DFT results

With HSE06 (VASP, on a learned potential's structure, mesh: 2), we obtain for the Si⁰–Si²⁺–O pathway for silicon migration in model D of the Si(110)–SiO2 interface (case 25: r_Si–Si = 2.35 Å, θ_Si–O–Si = 134°) a formation energy referenced to the atom in crystalline Si of 2.69 eV.